{"formula": "GaS", "sg": "R-3m", "xc": "SevenNet-l3i5+D3(BJ) (machine-learned potential)", "ΔEf [eV atom⁻¹]": -0.73, "experiment": "GaS (P63/mmc): formation enthalpy -194.1 kJ/mol (298 K)"}
{"formula": "SnGeSb4Se8", "sg": "Cm", "xc": "PET-OMat-S+D3(BJ) (machine-learned potential)", "ΔEf [eV atom⁻¹]": -0.30}
{"formula": "Y3NbO7", "sg": "Cmcm", "xc": "DFT-LDA", "ΔEf [eV atom⁻¹]": -3.75}
{"formula": "Cs2Pb2Br3Cl3", "sg": "Fmmm", "xc": "GGA-PBEsol", "ΔEf [eV atom⁻¹]": -1.48}
{"formula": "In6S7", "sg": "P21/m", "xc": "optB88-vdW", "remark": "doubtful: it includes the strain energy of another functional's geometry", "ΔEf [eV atom⁻¹]": -0.71}
{"formula": "ordered Al0.75Ga0.25N", "sg": "P3m1", "xc": "PBE+D3(BJ)", "remark": "doubtful: it includes the strain energy of another functional's geometry", "ΔEf [eV atom⁻¹]": -1.44}
{"formula": "GaTe", "sg": "I4/mcm", "xc": "GGA-PBE", "ΔEf [eV atom⁻¹]": -0.23, "experiment": "GaTe (C2/m): formation enthalpy -78 kJ/mol (298 K, calorimetry)"}
{"formula": "Zr8CN7", "sg": "Fm-3m", "xc": "GGA-PBE", "ΔEf [eV atom⁻¹]": -1.68}